{"compound": "gas-phase ligand-exchange pathway from Pt(CH2CHCH2)2 + SiH3N(CH3)2 to Pt(CH2CHCH2)(N(CH3)2) + SiH3CH2CHCH2", "method": "ωB97X-D3(BJ)", "distance between the Pt and C atoms of the reacting bond in the first reactant [Å]": 2.11, "Mayer bond order of the reacting Pt-C bond in the first reactant": 1.77, "q_Hirshfeld(Pt) in the first reactant [e]": 0.27, "length of the reacting Si–N bond in the second reactant [Å]": 1.72, "Mayer's bond order for the reacting silicon-nitrogen bond in the second-listed reactant": 1.11, "Hirshfeld (stockholder) charge of silicon in the second reactant [e]": 0.34}
{"compound": "transition state of the gas-phase protolysis Pt(MeCp)(CH3)3 + PH3 → Pt(MeCp)(CH3)2(PH2) + CH4", "system": "on the singlet potential energy surface", "method": "ωB97X-D3(BJ)", "r(Pt–C) for the bond being broken [Å]": 2.20, "breaking-bond Pt-C MBO": 0.62, "r(H–P) for the bond being broken [Å]": 1.81, "breaking-bond H-P MBO": 0.40, "r_Pt–P (forming bond) [Å]": 2.50, "Mayer bond order of the forming Pt-P bond": 0.57}
{"compound": "product complex of the gas-phase ligand exchange Pt(CH3)2(cod) + AlI3 → Pt(CH3)(cod)I + Al(CH3)I2", "system": "singlet; cod: 1,5-cyclooctadiene", "method": "ωB97X-D3(BJ)", "d(Pt–C) for the bond broken by the reaction [Å]": 5.19, "MBO of the Pt–C bond that breaks in the reaction": 0.00, "d(Al–I) for the bond broken by the reaction [Å]": 2.58, "MBO of the Al–I bond that breaks in the reaction": 0.76, "Pt–I separation for the bond created by the reaction [Å]": 2.77, "Pt-I MBO (bond formed on reaction)": 0.47}
{"compound": "the gas-phase ligand exchange PtH(MeCp)(CH3)2 + BH3 → PtH2(MeCp)(CH3) + BH2CH3", "method": "ωB97X-D3(BJ)", "distance between the Pt and C atoms of the reacting bond in the first reactant [Å]": 2.06, "Mayer bond order of the reacting Pt-C bond in the first reactant": 0.92, "q_Hirshfeld(Pt) in the first reactant [e]": 0.41, "length of the reacting B–H bond in the second reactant [Å]": 1.20, "Mayer's bond order for the reacting boron-hydrogen bond in the second-listed reactant": 0.98, "Hirshfeld (stockholder) charge of boron in the second reactant [e]": 0.18}